Simulation summary

We ran PBEsol on HSE06 geometries on interstitial Cr in diamond cubic Si in Fd-3m (charge +1, spin 5/2, about Td symmetry, nucleus: Si with 4 Si at 2.35 to 2.42 Å and 1 Cr at 2.75 Å, 2.75 Å from the atom with the most spin, mean of 6 alike) (remark: the isotropic part lacks core polarization) and found that its isotropic ²⁹Si hyperfine coupling a is 1.36 MHz and its axial ²⁹Si hyperfine coupling b (A∥ = a + 2b) is -1.65 MHz.